First-principles data

At the r²SCAN+rVV10 level, the Al(111)/PdSi(011) interface (remark: this method failed its lab check) shows a θc of 20 degrees.